Simulation summary

Task: estimate the r2SCAN+U result for NpCl4 (I41/amd).
Answer: abs(m_spin) on Np (SOC) 2.73 μB and total spin mag. moment incl. SO coupling 2.86 μB per formula unit